Calculated properties

Q: What does MACE-MPA-0 (machine-learned potential) give for PdCoSi2 (P21/m) (remark: without LO-TO splitting)?
A: The maximum zone-center phonon frequency (no LO-TO splitting) is 353 1/cm.

Q: What does DFT-PBEsol give for orthorhombic Nb$_{2}$O$_{5}$ (Pbam) (uniaxial [010] strain of +1%, laterally clamped) (remark: without LO-TO splitting)?
A: The maximum zone-center phonon frequency (no LO-TO splitting) is 977 1/cm.
In experiments on unstrained Nb2O5 (H, P2/m), the highest zone-centre phonon is 995 cm⁻¹ (298 K).

Task: estimate the revPBE result for half-Heusler HfNiSn (remark: without LO-TO splitting).
Answer: maximum zone-center phonon frequency (no LO-TO splitting) 218 1/cm

Q: What does MACE-MPA-0+D3(BJ) (machine-learned potential) give for Ruddlesden–Popper Ba$_{3}$Sn$_{2}$O$_{7}$ (remark: without LO-TO splitting)?
A: The maximum zone-center phonon frequency (no LO-TO splitting) is 599 1/cm.

Q: What does SevenNet-l3i5 (machine-learned potential) give for orthorhombic BC$_{2}$P (Pmm2) (remark: doubtful: it relaxed to a cell whose proportions differ from the given one's by over 8%; without LO-TO splitting)?
A: The maximum zone-center phonon frequency (no LO-TO splitting) is 1032 1/cm.

Task: estimate the DFT-PBE result for B1 YAs (uniaxial strain ∥ [001]: -2.25%) (remark: without LO-TO splitting).
Answer: maximum zone-center phonon frequency (no LO-TO splitting) 206 1/cm

Q: What does DFT-PBE give for orthorhombic IrPdSi$_{2}$ (Pmm2) (remark: without LO-TO splitting)?
A: The maximum zone-center phonon frequency (no LO-TO splitting) is 360 1/cm.

Task: estimate the DFT-r2SCAN result for tetragonal InGa$_{2}$As$_{2}$Sb (I$\bar{4}$m2) (remark: without LO-TO splitting).
Answer: maximum zone-center phonon frequency (no LO-TO splitting) 242 1/cm